{"compound": "carbon (C)", "space_group": "#227", "system": "pair made of a substitutional Al dopant and a substitutional Mg dopant, charge 0, spin 1/2, about Cs symmetry, nucleus: C with 3 C at 1.48 to 1.63 Å, 1 Mg at 1.83 Å and 1 Al at 2.23 Å, 3.02 Å from the atom with the most spin, mean of 2 alike", "method": "HSE", "principal ¹³C hyperfine coupling constant of smallest magnitude [MHz]": 10.9, "middle principal component of the carbon-13 HFC tensor (ordered by magnitude) [MHz]": 11.4, "A(¹³C) principal value (largest in magnitude) [MHz]": 35.4, "core polarisation term of the ¹³C isotropic HFCC [MHz]": -9.27}